Simulation summary

crystal, system, theory, remark, result
an interstitial H2 molecule in amorphous In-Ga-Zn oxide (In:Ga:Zn = 2:1:1), "Fermi level at the conduction band minimum, against H2 gas", DD-PBE0, a learned potential made the glass; not checked against measurements, standard deviation σ of the defect formation energy over sites neighbouring voids for intact H2 in the 0 charge state 0.17 eV
single N2 molecule in an interstitial position in amorphous 5:1 In-Zn oxide, "vs. gas-phase N2, Fermi level set to the CB edge", DD-PBE0, a learned potential made the glass; not checked against measurements; without dispersion, site-to-site standard deviation of the formation energy E_f in the 0 charge state (sites beside voids) 0.38 eV
single H2 molecule in an interstitial position in amorphous 1:1 In-Ga oxide, "vs. gas-phase H2, Fermi level set to the CB edge", HISS, a learned potential made the glass; not checked against measurements, standard deviation σ of the defect formation energy over sites neighbouring voids for intact H2 in the 0 charge state 0.19 eV
an interstitial H2 molecule in amorphous In-Ga oxide (In:Ga = 1:2), "Fermi level at the conduction band minimum, against H2 gas", HSE06, a learned potential made the glass; not checked against measurements, standard deviation σ of the defect formation energy over sites neighbouring voids for intact H2 in the 0 charge state 0.12 eV
interstitial H2 in amorphous InGaZnO_x (In:Ga:Zn = 2:2:1), "vs. gas-phase H2, Fermi level set to the CB edge", HSE06 (relaxed in HSE06), a learned potential made the glass; not checked against measurements, standard deviation σ of the defect formation energy over sites neighbouring voids for intact H2 in the 0 charge state 0.13 eV
an interstitial O2 molecule in amorphous In-Ga-Zn oxide (In:Ga:Zn = 2:1:2), "Fermi level at the conduction band minimum, against O2 gas", HISS, "a learned potential made the glass; not checked against measurements, and a related check on crystals missed; without dispersion", site-to-site standard deviation of the formation energy E_f in the 0 charge state (sites beside voids) 0.42 eV; site-to-site standard deviation of the formation energy E_f in the -1 charge state (sites beside voids) 0.37 eV; site-to-site standard deviation of the formation energy E_f in the -2 charge state (sites beside voids) 0.35 eV
single O2 molecule in an interstitial position in amorphous 1:3 In-Zn oxide, "vs. gas-phase O2, Fermi level set to the CB edge", DD-PBE0, "a learned potential made the glass; not checked against measurements, and a related check on crystals missed; without dispersion", site-to-site standard deviation of the formation energy E_f in the 0 charge state (sites beside voids) 0.46 eV; site-to-site standard deviation of the formation energy E_f in the -1 charge state (sites beside voids) 0.32 eV; site-to-site standard deviation of the formation energy E_f in the -2 charge state (sites beside voids) 0.21 eV
an interstitial O2 molecule in amorphous InGaZnO4 (cooled at 270 K/ps), "Fermi level at the conduction band minimum, against O2 gas", r²SCAN, "a learned potential made the glass; not checked against measurements, and a related check on crystals missed; without dispersion", site-to-site standard deviation of the formation energy E_f in the 0 charge state (sites beside voids) 0.32 eV; site-to-site standard deviation of the formation energy E_f in the -1 charge state (sites beside voids) 0.30 eV; site-to-site standard deviation of the formation energy E_f in the -2 charge state (sites beside voids) 0.33 eV
an interstitial H2 molecule in amorphous In-Zn oxide (In:Zn = 1:1), "Fermi level at the conduction band minimum, against H2 gas", HSE06 (relaxed in HSE06), a learned potential made the glass; not checked against measurements, standard deviation σ of the defect formation energy over sites neighbouring voids for intact H2 in the 0 charge state 0.10 eV
"absorbed moisture (a single H2O, molecular or as two -OH groups) in amorphous indium-gallium-zinc oxide with a metal atom ratio of 2:1:3", "Fermi level at the conduction band minimum, against water vapour", HSE06, "a learned potential made the glass; not checked against measurements, and a related check on crystals missed; without dispersion", "standard deviation over sites beside voids of the formation energy (charge 0, as two hydroxyls) 0.32 eV; standard deviation over sites beside voids of the formation energy (charge 0, as a whole molecule) 0.36 eV"
an interstitial H2 molecule in amorphous Ga-Zn oxide (Ga:Zn = 1:2), "Fermi level at the conduction band minimum, against H2 gas", DD-PBE0, a learned potential made the glass; not checked against measurements, standard deviation σ of the defect formation energy over sites neighbouring voids for intact H2 in the 0 charge state 0.08 eV
interstitial O2 in amorphous InGaZnO_x (In:Ga:Zn = 5:1:3), "vs. gas-phase O2, Fermi level set to the CB edge", HSE06 (relaxed in HSE06), "a learned potential made the glass; not checked against measurements, and a related check on crystals missed; without dispersion", site-to-site standard deviation of the formation energy E_f in the 0 charge state (sites beside voids) 0.53 eV; site-to-site standard deviation of the formation energy E_f in the -1 charge state (sites beside voids) 0.31 eV; site-to-site standard deviation of the formation energy E_f in the -2 charge state (sites beside voids) 0.27 eV